formula & system & method & remark & result \\
\hline
polar orthorhombic (Pca21) HfO$_{2}$ with Tb on 12.5% of the cation sites and compensating vacancies on 3.12% of the O sites & zero external stress, one special quasi-random Hf$_{28}$Tb$_{4}$O$_{62}$ cell, domain-wall-free switching with interchange of the spacer and polar layers & DFT-LDA & not checked against measurements & polarization reversal barrier 47.8 meV per formula unit; energy of the polarization-reversed state with respect to the starting state, for a fixed dopant arrangement 45.9 meV per formula unit; spontaneous polarization P$_{s}$ (half the switched charge along c) 43.3 μC cm⁻² \\
hexagonal wurtzite AlN having Mg on 12.5% of its cation sites and compensating vacancies on 4.17% of its N sites & zero stress, one Al$_{42}$Mg$_{6}$N$_{46}$ SQS supercell, coherent switching path through the planar layered-hexagonal structure & r²SCAN & not checked against measurements & polarization reversal barrier 155.4 meV per formula unit; energy of the polarization-reversed state with respect to the starting state, for a fixed dopant arrangement 11.5 meV per formula unit \\
polar orthorhombic (Pca21) HfO$_{2}$ with Ce on 12.5% of the cation sites & (001) thin film, 0% epitaxial strain, one Hf$_{28}$Ce$_{4}$O$_{64}$ SQS supercell, lowest unconstrained path found for ferroelectric switching of 32 f.u. & r²SCAN & not checked against measurements & polarization reversal barrier 43.4 meV per formula unit \\
wurtzite AlN with Li on 4.17% of the cation sites and P on 4.17% of the cation sites & stress-free, one quasi-random Al44Li2P2N48 cell, lowest unconstrained path found for polarization reversal in 48 formula units & GGA-PBEsol & not checked against measurements & polarization reversal barrier 82.0 meV per formula unit \\
ferroelectric orthorhombic Hf$_{0.5}$Zr$_{0.5}$O$_{2}$ (space group Pca21) with 6.25% of the anion sites occupied by Se & σ = 0, Hf$_{16}$Zr$_{16}$O$_{60}$Se$_{4}$ SQS (one configuration), homogeneous P reversal through Pbcm, O anions traversing the metal planes & r²SCAN+rVV10 & not checked against measurements & polarization reversal barrier 55.6 meV per formula unit; energy of the polarization-reversed state with respect to the starting state, for a fixed dopant arrangement 10.9 meV per formula unit; spontaneous polarization P$_{s}$ (half the switched charge along c) 51.3 μC cm⁻² \\
polar orthorhombic (Pca21) HfO$_{2}$ with Li on 6.25% of the cation sites and compensating vacancies on 4.69% of the O sites & σ = 0, Hf$_{30}$Li$_{2}$O$_{61}$ SQS (one configuration), homogeneous P reversal through Pbcm, O anions traversing the metal planes & DFT-LDA & not checked against measurements & polarization reversal barrier 172.5 meV per formula unit; energy of the polarization-reversed state with respect to the starting state, for a fixed dopant arrangement 23.5 meV per formula unit; spontaneous polarization P$_{s}$ (half the switched charge along c) 70.4 μC cm⁻² \\
polar orthorhombic (Pca21) ZrO2 with V on 3.12% of the cation sites and N on 1.56% of the anion sites & stress-free, one quasi-random Zr31VO63N cell, lowest unconstrained path found for polarization reversal in 32 formula units & DFT-LDA & not checked against measurements & polarization reversal barrier 27.4 meV per formula unit \\
polar orthorhombic (Pca21) HfO2 with Ca on 3.12% of the cation sites and Nb on 6.25% of the cation sites & stress-free, one quasi-random Hf29Nb2CaO64 cell, uniform polarization reversal through the tetragonal structure & GGA-PBEsol & not checked against measurements & polarization reversal barrier 66.5 meV per formula unit; energy of the polarization-reversed state with respect to the starting state, for a fixed dopant arrangement -3.8 meV per formula unit; spontaneous polarization P$_{s}$ (half the switched charge along c) 54.6 μC cm⁻² \\